Calculations on Pb(In) in InBiO2 (R-3m, #166) (1 in 7) with r2SCAN yield a density of states within about 0.4 eV of the Fermi energy of 0.120 states/eV per atom.